PBEsol run on Zn6TeS5 in P31m finished: calculated band gap = 1.71 eV
HSE06 run on Mg3Y3Rh2Zn in P-62m, (10-10) surface, 19.2 Å film finished: calculated band gap = 0.00 eV
HISS run on Si3Ge2Sn in I-4m2, (100) surface, 8.0 Å film, hydrogen-capped finished: calculated band gap = 1.67 eV
r2SCAN run on monoclinic MgCd3SeTe3 in Cm, No. 8 finished: calculated band gap = 1.24 eV